Simulation summary

With DFT-PBEsol, we obtain for L12 Ni3Ge in Pm-3m (remark: without LO-TO splitting) a highest phonon wavenumber at q = 0 (without LO–TO splitting) of 297 cm^-1.
With DFT-PBEsol, we obtain for ZnTe (zinc telluride) (+1% uniaxial strain along [111]) (remark: doubtful) a stress along the uniaxial loading direction (positive for tension) of 0.652 GPa.
In the lab, AlSb (F-43m) shows a shear modulus of 33 GPa (polycrystal, 298 K), a Young's modulus of 79.4 GPa (zincblende, isotropic polycrystal average), a C11 of 87.7 GPa (single crystal, 300 K), a C12 of 44.27 GPa (single crystal, 300 K) and a C44 of 41.5 GPa (single crystal, 298 K, adiabatic). With DFT-PBEsol, we obtain for AlSb (aluminum antimonide) a Hill shear modulus of 29.17 GPa, a modulus of elasticity (Hill average) of 74.08 GPa, a stiffness matrix element C11 of 80.71 GPa, a stiffness matrix element C12 of 40.14 GPa and a stiffness matrix element C44 of 37.21 GPa.
With MACE-MPA-0 (machine-learned potential), we obtain for CaAl6 in Pm-3m (remark: without LO-TO splitting) a highest phonon wavenumber at q = 0 (without LO–TO splitting) of 438 cm^-1.